Computed values

PBE predicts that a nanosheet of WSSe in Imm2, No. 44 (1 monolayer) has an electron affinity of 3.63 eV.

PBE predicts that a neutral K interstitial in NaKCl2 in P4/mmm (32-atom cell, from the pure elements) has a formation energy of 1.42 eV.

PBE gives the point defect C_N (site 1 of 2) in orthorhombic magnesium silicon nitride (substitution level 1/16) (remark: doubtful: it includes the strain energy of another functional's geometry) a substitution energy of 4.08 eV.

PBEsol predicts that WTaGe2Si2 in Cm, No. 8 has a density of states within about 0.4 eV of the Fermi level of 0.259 states/eV per atom and an energy of mixing from WGeSi and TaGeSi in the Cm structure of -2.762 meV/atom.

rVV10 predicts that the (110) zinc-blende BiTl surface (19.4 Å thick layer) (remark: doubtful: it includes the strain energy of another functional's geometry) has a surface energy of 0.26 J/m².

HSEsol gives the (11-20) HgCd2SeTe2 surface in P3m1, No. 156 (9.0 Å thick layer) an electron affinity of 4.01 eV.

PBE+rVV10L gives ordered NbAs0.5P0.5 in Imm2, No. 44 (remark: doubtful) a density of states within about 0.2 eV of the Fermi level of 0.183 states/eV per atom.

PBE predicts that Nb5SiC6 in P31m, No. 157 has a formation energy of -0.25 eV per atom.

HSE06@PBE predicts that PtSnS2Se2 in Pm, No. 6 has a calculated band gap of 0.76 eV.

WC predicts that the (11-20) ordered Mg0.5Zn0.5Se surface in R3m, No. 160 (8.2 Å thick layer) has an ionization potential of 6.01 eV.

HSE06+D3(BJ)-ATM gives SrBaF2ClI in Pm, No. 6 a calculated widest gap near the Fermi level of 5.470 eV and a calculated gap between filled and empty levels of 5.470 eV.

PBEsol predicts that the (001) AgKSiO3 surface in C2/c, No. 15 (7.5 Å thick layer) has an electron affinity of 2.89 eV.

PBE predicts that Sn4GeSi4C3 in Cm, No. 8 has a formation energy of 0.45 eV per atom.

HSE03 gives F substituting for O (site 2 of 4) in PbCaTi2O6 in Pmm2 (16.7% F) (remark: doubtful) a net spin moment of the cell of 0.412 μB and a largest spin moment on one atom of 0.392 μB.

PBEsol predicts that ordered AlP0.4As0.6 in Cm, No. 8 (remark: doubtful) has a mean electron effective mass of 0.31 electron masses.

r²SCAN gives a nanosheet of ordered AlTe0.5Se0.5 (remark: doubtful) an ionization potential of 5.59 eV.

Experimentally, bulk TiO2 (rutile, P42/mnm) has a band gap of 3.1 eV (nominal reported gap). PBEsol predicts that the (100) rutile titania surface (6.9 Å thick layer) has a calculated band gap of 2.15 eV.

r²SCAN gives Ir2CoSi6 in Immm, No. 71 a density of states within about 0.4 eV of the Fermi level of 0.337 states/eV per atom.

PBEsol gives the (110) B2 FeCo surface in Pm-3m, No. 221 (10.0 Å thick layer) a work function of 4.22 eV.

LDA gives the point defect Br_S (next to 3 Mo) in MoZrS4 in P-6m2, No. 187 (substitution level 1/16) (remark: doubtful) a density of states within about 0.4 eV of the Fermi level of 0.263 states/eV per atom.

PET-OMAD-S (machine-learned potential) gives Ge3C in R3m, No. 160 an elastic constant C44 of 33.31 GPa, a Poisson's ratio (Hill average) of 0.302 and a Vickers hardness (empirical estimate) of 6.592 GPa.

HSE06@PBE gives the (110) surface of CsKF2 in P4/mmm (11.4 Å film) an ionization potential of 6.89 eV.

HSE06 predicts that the (110) CdCa3O4 surface in P4/mmm, No. 123 (11.9 Å thick layer) has an electron affinity of 1.65 eV.

PBEsol predicts that the (10-10) surface of TiCoSi in P-62m (10.3 Å film) has a surface energy of 3.08 J/m².

r²SCAN+rVV10 predicts that the point defect Mn_W in WThB4 in Cmmm, No. 65 (substitution level 1/4) has a density of states within about 0.4 eV of the Fermi level of 0.261 states/eV per atom, a spin polarisation near the Fermi level of 24.17 %, a net spin moment of the cell of 3.146 μB and a largest spin moment on one atom of 3.140 μB.

PBEsol gives the (11-20) surface of Cr3TaCN3 in P3m1 (5.5 Å film) (remark: doubtful) a surface energy of 2.54 J/m².

HSEsol predicts that the (11-20) Al3PAs2 surface in P3m1, No. 156 (8.0 Å thick layer) has a calculated band gap of 1.87 eV.

As measured, undoped SiC (3C, F-43m) has a band gap of 2.39 eV. MS2 gives the point defect Sn_Si in 3C-silicon carbide (substitution level 1/27) a calculated widest gap near the Fermi level of 1.600 eV and a calculated gap between filled and empty levels of 1.600 eV.

LAK gives Zn substituting for Al in B2 IrAl in Pm-3m (1 in 16) (remark: doubtful: it includes the strain energy of another functional's geometry) a substitution energy of 0.90 eV.

HSE06@PBE gives the (001) rock-salt magnesium sulphide surface (12.9 Å thick layer) an electron affinity of 2.32 eV.

HSE06@PBE gives CaAlBSnO6 in R3, No. 146 a calculated band gap of 4.80 eV.

PBEsol predicts that Nb2ScLaO8 in I-4, No. 82 has a volume of 12.2 Å³ per atom.